First-principles data

| Crystal | Space group | Functional | Remark | Result |
|---|---|---|---|---|
| MgHf2Al5 intermetallic | Pbam | r²SCAN | - | rms electron velocity at the Fermi level 7.24 10⁵ m/s; a-axis plasma frequency 5.29 eV; b-axis plasma energy ħω_p 4.79 eV; c-axis plasma frequency 5.01 eV |
| Zn2InGaO5 (zinc indium gallium oxide) | P6_3/mmc | HSE06 | - | smallest HSE06 direct gap between the first and second conduction bands near the band edge (up to 5 eV) 0.43 eV |
| Ti3NiC (titanium nickel carbide) | Cmcm | r²SCAN | −0.83 eV and −1.13 eV on other faces | r²SCAN ΔE_ads(H) -1.20 eV |
| Er2C2Se | C2/c | r²SCAN | - | cell volume per atom 18 Å³/atom |